Calculated properties

Calculations on B on Mg's site next to interstitial H in MgO (space group Fm-3m) with DFT-HSE06 (remark: some electrons of B_Mg(-2) may be the host's own) yield an E_bind (Fermi energy at the conduction band edge, isolated defects minus complex) of 3.01 eV.
With DFT-r2SCAN, we obtain for AgCuHgSnS4 (103) (space group I-4) (top layer a half layer of Ag, then S) an E_vac − EF of 5.36 eV.